Calculated properties

Compound & System & Method & Remark & Barrier height from the separately adsorbed reactants [eV] \\
\hline
RuO(OH)* + H* → RuO* + H$_{2}$O* on Ru(0001) & - & optB88-vdW//rev-vdW-DF2 & the same calculation in rev-vdW-DF2 missed its lab check; the saddle is only one stage's, and another may be higher; DFT didn't follow the whole path; the saddle is mainly another motion than the bond's breaking & 1.16 \\
reaction MoO2(acac)2* + O* → MoO2(acac)* + CH3C(O)2CHC(CH3)O* on Mo(321) & acac: acetylacetonate & r²SCAN+rVV10//rev-vdW-DF2 & the same calculation in rev-vdW-DF2 missed its lab check; the barrier may be far too high, as the path may not begin at the reactant's lowest pose; only an estimate, as no saddle converged & 2.38 \\
NH$_{3}$ + Cl → NH$_{2}$ + HCl reaction with all species adsorbed on Al/Sc-terminated Al$_{3}$Sc(111) & - & rev-vdW-DF2 & this method missed its lab check & 1.51 \\
elementary step AlH(CH$_{3}$)$_{2}$Cl* + TaCl$_{4}$* → Ta(CH$_{3}$)Cl$_{4}$* + AlH(CH$_{3}$)Cl* on Al-terminated Al$_{3}$Ta(110) & - & optB88-vdW//rev-vdW-DF2 & the same calculation in rev-vdW-DF2 missed its lab check; the program warned about an electronic state; the saddle is only one stage's, and another may be higher; the barrier may be too low, as DFT didn't follow the whole path; DFT didn't follow the whole path & 2.28 \\
the reaction HF* + O* → OH* + F* on Si-terminated tetragonal WSi2(112) & - & RPBE//rev-vdW-DF2 & the surface itself rearranges; a lower minimum lies just before the saddle; the saddle is mainly another motion than the bond's breaking; the top lies below the separated reactants or products & -0.16 \\
elementary step AlH(CH$_{3}$)$_{2}$Cl* + Ti(CH$_{3}$)Cl$_{2}$* → Al(CH$_{3}$)$_{2}$Cl* + TiH(CH$_{3}$)Cl$_{2}$* on the Al-terminated (110) surface of γ-TiAl & - & rev-vdW-DF2 & this method missed its lab check; a bond is so stretched that an adsorbate may be little more than its pieces; the saddle is only one stage's, and another may be higher; the barrier may be far too high, as the path may not begin at the reactant's lowest pose; the path may not begin at the reactant's pose; DFT didn't follow the whole path & 0.31 \\
the reaction cyclo[CCCH2CH2CCCH2CH]* + O* → cyclo[CCCH2CHCCCHCH2]* + OH* on Ir(211) & - & RPBE//rev-vdW-DF2 & - & 1.82 \\
Al-to-Ru transfer of CH$_{3}$CH(CH$_{2}$)CH$_{3}$ on Al-terminated RuAl(100) (Al(CH$_{3}$CH(CH$_{2}$)CH$_{3}$)3Cl* + RuCl(CO)$_{3}$* → Al(CH$_{3}$CH(CH$_{2}$)CH$_{3}$)2Cl* + Ru(CH$_{3}$CH(CH$_{2}$)CH$_{3}$)Cl(CO)$_{3}$*) & - & RPBE//rev-vdW-DF2 & a much lower path may exist & 1.89 \\
the reaction RhCl(CO)2* + AlH3* → AlH3Cl* + Rh(CO)2* on Rh(111) & - & rev-vdW-DF2 & this method missed its lab check & 0.55 \\
step H$_{2}$O* + Cl* → HCl* + OH* on Mo$_{3}$Si(110) with Si termination & - & rev-vdW-DF2 & this method missed its lab check & 0.64 \\
reaction Ni(tmeda)Cl2* + H* → Ni(tmeda)Cl* + HCl* on Ni-terminated δ-Ni2Si(100) (axes b < a < c) & tmeda: tetramethylethylenediamine & rev-vdW-DF2 & this method missed its lab check; only an estimate, as no saddle converged & 1.07 \\
reaction Al(CH3CH(CH2)CH3)3Cl* + Ni(tmeda)Cl* → Ni(CH3CH(CH2)CH3)(tmeda)Cl* + Al(CH3CH(CH2)CH3)2Cl* on Al/Ni-terminated NiAl(110) & tmeda: tetramethylethylenediamine & RPBE//rev-vdW-DF2 & only an estimate, as no saddle converged; further bonds break past the saddle & 2.47 \\
reaction Ta(CH$_{3}$)$_{3}$Cl$_{2}$* + Si* → Ta(CH$_{3}$)$_{3}$Cl* + SiCl* on Si-terminated TaSi$_{2}$(10$\bar{1}$2) & - & r²SCAN+rVV10//rev-vdW-DF2 & the same calculation in rev-vdW-DF2 missed its lab check; a lower path, on which other bonds change too, may exist & 1.57 \\
the reaction CH3NC(CH3)NCH2* + O* → CH3NC(CH3)NCH* + OH* on Co(0001) & - & optB88-vdW//rev-vdW-DF2 & the same calculation in rev-vdW-DF2 missed its lab check & 1.06 \\
NH$_{2}$_ads + O_ads → NH_ads + OH_ads on Mo$_{2}$N(001) (β phase, Mo/N-terminated) & - & rev-vdW-DF2 & this method missed its lab check & 1.06 \\
N$_{2}$H$_{4}$* + Br* → NH$_{2}$NH* + HBr* on W(110) & - & optB88-vdW//rev-vdW-DF2 & the same calculation in rev-vdW-DF2 missed its lab check; a lower path, on which other bonds change too, may exist & 2.20 \\